Simulation summary

With r2SCAN, we obtain for cubic Zr-Tc-Rh compound Zr2TcRh in Fm-3m, cubic a magnetic moment of 0.00 μB/atom.
Calculations on tetragonal NbNi4As2 (niobium nickel arsenide) in P42/mnm, tetragonal with r2SCAN yield a magnetic moment of 0.00 μB/atom.
With r2SCAN+U, we obtain for monoclinic Ge2VO6 in C2/c, monoclinic a magnetic moment of 0.11 μB/atom.
Calculations on rhombohedral Fe-Co-Al compound Fe2Co2Al in R-3m, rhombohedral with r2SCAN yield a magnetic moment of 1.70 μB/atom.
Calculations on tetragonal Ti-Mn-Al compound Ti2Mn4Al3 in I4/mmm, tetragonal with r2SCAN yield a magnetic moment of 0.00 μB/atom.
With r2SCAN+rVV10, we obtain for Ga4SbAs3 in P-43m a magnetic moment of 0.00 μB/atom.
Calculations on Cs3Mn3V4O16 in P-1 with r2SCAN+U (remark: the magnetic order is undecided) yield a magnetic moment of 0.46 μB/atom.
With r2SCAN, we obtain for orthorhombic Ba5Mn5O14 (barium manganese oxide) in Ama2, orthorhombic a magnetic moment of 0.00 μB/atom.
Calculations on orthorhombic Y-Rh-Al compound Y2Rh3Al9 in Cmcm, orthorhombic with r2SCAN yield a magnetic moment of 0.00 μB/atom.
With r2SCAN, we obtain for hexagonal YTiB4 (yttrium titanium boride) in P6/mmm, hexagonal a magnetic moment of 0.00 μB/atom.
Calculations on hexagonal Mn2V3O8 (manganese vanadium oxide) in P63mc, hexagonal with r2SCAN yield a magnetic moment of 0.00 μB/atom.
Calculations on cubic ordered Hg0.25Cd0.75Te in P-43m, cubic with r2SCAN+rVV10 yield a magnetic moment of 0.00 μB/atom.
Calculations on Sr4NiTaO8 in Cmmm with r2SCAN+U (remark: the magnetic order is undecided) yield a magnetic moment of 0.07 μB/atom.
Calculations on monoclinic Zr5NbC6 (zirconium niobium carbide) in C2/m, monoclinic with r2SCAN yield a magnetic moment of 0.00 μB/atom.
With r2SCAN, we obtain for tetragonal Cs2PBr5 in I4mm, tetragonal a magnetic moment of 0.00 μB/atom.
With r2SCAN+rVV10, we obtain for trigonal Nb5S8 (niobium sulfide) in P312, trigonal (remark: the magnetic order is undecided) a magnetic moment of 0.03 μB/atom.